compound & space group & functional & remark & energy change ΔE_rxn on separating out solid Zn [eV per Zn atom] \\
\hline
PdPtZn2 & P4/mmm, no. 123 & DFT (r2SCAN) & the crystal is unstable & 0.97 \\